[DFT-HSE06] CoIr2Nb (space group P4/mmm) (remark: doubtful: it includes the strain energy of another functional's geometry): energy relative to the Cmcm structure = -8.41 meV/atom
[r²SCAN+D3(BJ)] InLa2Te (space group Pmmm) (remark: doubtful: it includes the strain energy of another functional's geometry): energy relative to the Cmcm structure = 92.93 meV/atom
[mBEEF] CuCoTi (space group I4mm) (remark: doubtful: it includes the strain energy of another functional's geometry): energy relative to the Cmcm structure = 5.78 meV/atom
[DFT (LDA)] rock-salt SnSe (space group Fm-3m), started as Pmmn (remark: doubtful: it includes the strain energy of another functional's geometry): energy relative to the Cmcm structure = -5.85 meV/atom